At the DD-RSH-CAM level, RhSBr (P3m1) shows a theoretical band-gap energy of 1.94 eV.
According to LDA, a 2D slab of AlB3N2P2 has a theoretical band-gap energy of 1.65 eV.
Experimentally, NiF2 (P42/mnm) has a band gap of 9.0 eV. According to HSE06, pyrite-type NiF2 has a theoretical band-gap energy of 5.81 eV.
At the PBEsol level, Zr2TiCo3Cu6 (Fmmm) (+1.6% equibiaxial strain in (001)) shows a theoretical band-gap energy of 0.00 eV.
According to LDA, C2H6Zn (P2_1/c) has a theoretical band-gap energy of 4.38 eV.
At the r2SCANh level, Sr8Sn3GeP8 (P1) (constrained to the Ba8Sn3GeP8 lattice) shows a theoretical band-gap energy of 1.04 eV.
According to HSE06+D3, C7H3F2N (P2_1/m) has a theoretical band-gap energy of 4.50 eV.
According to GW (G0W0@r2SCAN), C2H6Br2SSe (P2_1/c) (at 0.5 gigapascals) has a theoretical band-gap energy of 4.16 eV.